Calculated properties

aqueous cleavage of the Si-N bond of Si(OH)3-N(SiH3)2 (a cluster model of silicon nitride) by H2O2 with its O-O bond intact, associative pathway, 3 additional explicit waters, etchant concentration 1 mol/L by ωB97M-V/SMD//B3LYP-D4 (remark: this method missed its lab check) → electronic energy of the reactant complex relative to the separated reactants -47.1 kJ/mol, electronic energy of the first transition state relative to the separated reactants (Si-O forms and H transfer) 13.1 kJ/mol, electronic energy of the first intermediate relative to the separated reactants (adduct) 12.8 kJ/mol, electronic energy of the second transition state relative to the separated reactants (H transfer) 33.1 kJ/mol, electronic energy of the second intermediate relative to the separated reactants (adduct) -22.5 kJ/mol, electronic energy of the third transition state relative to the separated reactants (Si-N breaks) -14.0 kJ/mol
aqueous-phase scission of the tin–oxygen bond in Sn(OH)3-OSn(OH)3 (a molecular model for SnO2) by the H2PO4⁻ ion, plus 3 explicit H2O, etchant conc. 1 M, route beginning with attachment of the incoming group to the metal by ωB97M-V/SMD//B3LYP-D4 (remark: this method missed its lab check; includes the metal's uptake of water; the metal may hold too few waters; forms with a further bridge, which can be much lower, were left out) → electronic energy of the reactant complex relative to the separated reactants -172.0 kJ/mol, electronic energy of the first transition state relative to the separated reactants (Sn-O forms) -157.9 kJ/mol, electronic energy of the intermediate relative to the separated reactants (with the bond whole and a new group other than water on the metal) -208.9 kJ/mol, electronic energy of the product complex relative to the separated reactants -171.2 kJ/mol
aqueous-phase In–O bond scission in the In2O3 cluster model In(OH)2(H2O)-OIn(OH)2(H2O) by CH3COOH, plus 3 explicit H2O, etchant conc. 1 M, route beginning with attachment of the incoming group to the metal by ωB97M-V/SMD//B3LYP-D4 (remark: this method missed its lab check; includes the metal's uptake of water; the metal may hold too few waters; forms with a further bridge, which can be much lower, were left out) → electronic energy of the reactant complex relative to the separated reactants -143.1 kJ/mol, electronic energy of the first intermediate relative to the separated reactants (with the bond whole and a new group other than water on the metal) -159.4 kJ/mol, electronic energy of the second transition state relative to the separated reactants (In-O forms) -130.6 kJ/mol, electronic energy of the second intermediate relative to the separated reactants (with the bond whole and a new group other than water on the metal) -153.7 kJ/mol, electronic energy of the third transition state relative to the separated reactants (In-O breaks) -131.6 kJ/mol
aqueous cleavage of the Hf-O bond of Hf(OH)3-OY(OH)2(H2O) (a cluster model of doped or mixed HfO2) by F⁻, plus 3 explicit H2O, etchant conc. 1 M, route beginning with attachment of the incoming group to the metal by ωB97M-V/SMD//B3LYP-D4 (remark: this method missed its lab check; includes the metal's uptake of water; the metal may hold too few waters; forms with a further bridge, which can be much lower, were left out) → electronic energy of the reactant complex relative to the separated reactants -174.2 kJ/mol, electronic energy of the first transition state relative to the separated reactants (Hf-F forms) -148.8 kJ/mol, electronic energy of the product complex relative to the separated reactants -159.2 kJ/mol
cleavage of the Ga–P bond by H3PO4 in water for the Ga(OH)2(H2O)-PH2 cluster model of GaP, without additional explicit water molecules, etchant 1 mol L⁻¹, route in which the metal binds the incoming group first by ωB97M-V/SMD//B3LYP-D4 (remark: this method missed its lab check; includes the metal's uptake of water; the metal may hold too few waters) → electronic energy of the reactant complex relative to the separated reactants -92.7 kJ/mol, electronic energy of the first transition state relative to the separated reactants (Ga-O forms and H transfer) -65.5 kJ/mol, electronic energy of the first intermediate relative to the separated reactants (with the bond whole and a new group other than water on the metal) -108.1 kJ/mol, electronic energy of the second transition state relative to the separated reactants (3 H transfers) -28.3 kJ/mol, electronic energy of the second intermediate relative to the separated reactants (with the bond whole and a new group other than water on the metal) -82.8 kJ/mol, electronic energy of the product complex relative to the separated reactants -75.4 kJ/mol
the aqueous oxidation of the Si-Si bond of Si(SiH3)(OH)2-SiH3 (a cluster model of silicon) by HO2⁻, no further explicit waters, etchant at 1 mol/L, multistep oxidation by ωB97M-V/SMD//B3LYP-D4 (remark: this method missed its lab check; with so few waters the separated reactants lie too high, so the etchant seems too reactive) → electronic energy of the reactant complex relative to the separated reactants -73.4 kJ/mol, electronic energy of the first transition state relative to the separated reactants (Si-O forms and H transfer) -55.0 kJ/mol, electronic energy of the intermediate relative to the separated reactants (adduct) -84.4 kJ/mol, electronic energy of the second transition state relative to the separated reactants (Si-O forms, Si-Si breaks and O-O breaks) -63.7 kJ/mol, electronic energy of the product complex relative to the separated reactants -625.7 kJ/mol
H-rich nitride or polysilazane cluster SiH2(NH2)-H: Si-H bond cleavage by aqueous HF2⁻, associative pathway, 3 additional explicit waters, etchant concentration 1 mol/L by ωB97M-V/SMD//B3LYP-D4 (remark: this method missed its lab check) → electronic energy of the reactant complex relative to the separated reactants -33.0 kJ/mol, electronic energy of the first transition state relative to the separated reactants (Si-F forms) -22.8 kJ/mol, electronic energy of the first intermediate relative to the separated reactants (adduct) -88.8 kJ/mol, electronic energy of the second transition state relative to the separated reactants (Si-F forms) -66.9 kJ/mol, electronic energy of the second intermediate relative to the separated reactants (adduct) -87.0 kJ/mol, electronic energy of the third transition state relative to the separated reactants (Si-H breaks) -20.9 kJ/mol
aqueous cleavage of the Si-O bond of Si(OH)3-OC(O)CH3 (a cluster model of deposited SiO2) by F⁻, associative pathway, 3 additional explicit waters, etchant concentration 1 mol/L by ωB97M-V/SMD//B3LYP-D4 (remark: this method missed its lab check) → electronic energy of the reactant complex relative to the separated reactants -67.7 kJ/mol, electronic energy of the first transition state relative to the separated reactants (Si-F forms) -51.1 kJ/mol, electronic energy of the intermediate relative to the separated reactants (adduct) -92.0 kJ/mol, electronic energy of the second transition state relative to the separated reactants (Si-O breaks) -85.6 kJ/mol, electronic energy of the product complex relative to the separated reactants -99.7 kJ/mol
cleavage of the Ge–Si bond by HF in water for the Ge(SiH3)(OH)2-SiH3 cluster model of SiGe, with 1 more explicit water and 1 M etchant, direct path bypassing any adduct by ωB97M-V/SMD//B3LYP-D4 (remark: this method missed its lab check) → electronic energy of the reactant complex relative to the separated reactants -31.7 kJ/mol, electronic energy of the transition state relative to the separated reactants (Ge-F forms, Ge-Si breaks and H transfer) 154.0 kJ/mol, electronic energy of the product complex relative to the separated reactants -63.0 kJ/mol
the aqueous cleavage of the Si-O bond of Si(OH)F2-OH by two HF, 3 further explicit waters, etchant at 1 mol/L, its parts already together, associative path by ωB97M-V/SMD//B3LYP-D4 (remark: this method missed its lab check) → electronic energy of the reactant complex relative to the separated reactants -37.3 kJ/mol, electronic energy of the first transition state relative to the separated reactants (Si-F forms and 2 H transfers) -20.1 kJ/mol, electronic energy of the first intermediate relative to the separated reactants (adduct) -60.9 kJ/mol, electronic energy of the second transition state relative to the separated reactants (H transfer) -49.6 kJ/mol, electronic energy of the second intermediate relative to the separated reactants (adduct) -62.6 kJ/mol, electronic energy of the third transition state relative to the separated reactants (Si-O breaks) -39.8 kJ/mol
aqueous oxidation of the Si-Si bond of SiH(OSiH3)2-SiH3 (a cluster model of silicon's native oxide) by ClO⁻, extra explicit H2O: 3, etchant: 1 mol/L, reaction type: multistep oxidation by ωB97M-V/SMD//B3LYP-D4 (remark: this method missed its lab check) → electronic energy of the reactant complex relative to the separated reactants -41.9 kJ/mol, electronic energy of the first transition state relative to the separated reactants (Si-O forms) -39.7 kJ/mol, electronic energy of the intermediate relative to the separated reactants (adduct) -59.6 kJ/mol, electronic energy of the second transition state relative to the separated reactants (Si-O forms, Si-Si breaks and O-Cl breaks) -43.6 kJ/mol, electronic energy of the product complex relative to the separated reactants -587.1 kJ/mol
aqueous acid hydrolysis of the Si-H bond of Si(SiH3)F2-H, a cluster model of silicon, with H3O⁺, associative pathway, 3 additional explicit waters, etchant concentration 1 mol/L by ωB97M-V/SMD//B3LYP-D4 (remark: this method missed its lab check; probably too high, as the hydronium must stay beside the bond) → electronic energy of the reactant complex relative to the separated reactants -24.1 kJ/mol, electronic energy of the first intermediate relative to the separated reactants (adduct) -17.8 kJ/mol, electronic energy of the second transition state relative to the separated reactants (H transfer) 2.8 kJ/mol, electronic energy of the second intermediate relative to the separated reactants (adduct) 2.7 kJ/mol, electronic energy of the third transition state relative to the separated reactants (Si-H breaks and H transfer) 43.2 kJ/mol, electronic energy of the product complex relative to the separated reactants -83.5 kJ/mol
NH3-assisted oxidation by H2O2 in water of the Si-Ge bond in a SiH(GeH3)2-GeH3 cluster representing SiGe, 3 additional explicit water molecules, 1 M preassociated etchant, stepwise oxidation by ωB97M-V/SMD//B3LYP-D4 (remark: this method missed its lab check) → electronic energy of the reactant complex relative to the separated reactants -27.8 kJ/mol, electronic energy of the first transition state relative to the separated reactants (Si-O forms) -2.7 kJ/mol, electronic energy of the intermediate relative to the separated reactants (adduct) -10.2 kJ/mol, electronic energy of the second transition state relative to the separated reactants (Ge-O forms, Si-Ge breaks and O-O breaks) 28.9 kJ/mol, electronic energy of the product complex relative to the separated reactants -445.1 kJ/mol
aqueous-phase scission of the niobium–oxygen bond in NbO(OH)2-ONbO(OH)2 (a molecular model for Nb2O5) by the HF2⁻ ion, plus 3 explicit H2O, etchant conc. 1 M, route beginning with attachment of the incoming group to the metal by ωB97M-V/SMD//B3LYP-D4 (remark: this method missed its lab check; includes the metal's uptake of water; the metal may hold too few waters; forms with a further bridge, which can be much lower, were left out) → electronic energy of the reactant complex relative to the separated reactants -117.0 kJ/mol, electronic energy of the first transition state relative to the separated reactants (Nb-F forms and H transfer) -112.6 kJ/mol, electronic energy of the second transition state relative to the separated reactants (Nb-F forms) -143.8 kJ/mol, electronic energy of the product complex relative to the separated reactants -162.1 kJ/mol
Sc-O bond-breaking step in the wet etch of Sc(OH)2(H2O)-OSi(OH)3 (cluster model of Sc silicate) by aqueous HF with H3O⁺, 3 extra explicit H2O, [preassociated etchant] = 1 M, via initial coordination of the entering group to the metal by ωB97M-V/SMD//B3LYP-D4 (remark: this method missed its lab check; includes the metal's uptake of water; the metal may hold too few waters; forms with a further bridge, which can be much lower, were left out) → electronic energy of the reactant complex relative to the separated reactants -214.6 kJ/mol, electronic energy of the first transition state relative to the separated reactants (Sc-F forms) -199.8 kJ/mol, electronic energy of the first intermediate relative to the separated reactants (with the bond whole and a new group other than water on the metal) -252.1 kJ/mol, electronic energy of the second transition state relative to the separated reactants (2 H transfers) -187.1 kJ/mol, electronic energy of the second intermediate relative to the separated reactants (with the bond whole and a new group other than water on the metal) -215.2 kJ/mol, electronic energy of the third transition state relative to the separated reactants (Sc-O breaks) -192.5 kJ/mol
aqueous-phase scission of the gallium–oxygen bond in GaCl2(H2O)-OGa(OH)2(H2O) (a molecular model for Ga2O3) by the OH⁻ ion, hydrolytic pathway, 1 M etchant, 3 added explicit waters by ωB97M-V/SMD//B3LYP-D4 (remark: this method missed its lab check; includes the metal's uptake of water; the metal may hold too few waters; forms with a further bridge, which can be much lower, were left out) → electronic energy of the reactant complex relative to the separated reactants -154.8 kJ/mol, electronic energy of the transition state relative to the separated reactants (Ga-O breaks) -128.3 kJ/mol, electronic energy of the product complex relative to the separated reactants -144.0 kJ/mol